First-principles data

When Fe2CrO3F3 (R-3, rhombohedral) (element: Fe) is calculated with r2SCAN+U (U by linear response), the band gap by r2SCAN+U, with its own U and no V is 3.68 eV.
When KMn2ScS4 (P-3m1) (element: Mn) is calculated with r2SCAN+U (U by linear response), the band gap by r2SCAN+U, with its own U and no V is 3.02 eV.
We ran r2SCAN+U (U by linear response) on the sodium manganese fluoride NaMnF5 (Immm, orthorhombic) (element: Mn) and found that its band gap by r2SCAN+U, with its own U and no V is 2.42 eV.
When NiFe2F6 (C2/m) (element: Fe) is calculated with r2SCAN+U (U by linear response), the band gap by r2SCAN+U, with its own U and no V is 4.01 eV.